Computed values

crystal  system  functional  remark  Arrhenius activation energy of the surface reaction starting from the adsorbed state at 400 °C [eV]  log10 A (s⁻¹), reaction from the adsorbed state, 400 °C  log10 of the surface reaction rate constant relative to the adsorbed state, k in s⁻¹, T = 400 °C  log10 of the back-reaction rate constant in s⁻¹ at 400 °C  log10 of the reaction probability at 400 °C
a-SiO2 (4.1 OH/nm²)  reaction O-H* + MoO2Cl2 → O-MoO2Cl* + HCl at a full inhibitor layer of dichlorodimethylsilane (bound by SiMe2Cl2 + H* → SiC2H6Cl* + HCl; 2.8 per nm²), less one molecule per cell,, supercell area 1.45 nm², p_gas = 10 Pa  transition-state theory on r2SCAN+rVV10  not checked against measurements; one patch of a glass that a learned potential made; the slab has a lower form; with estimated vibrations  0.93  13.2  6.3  9.5  -6.1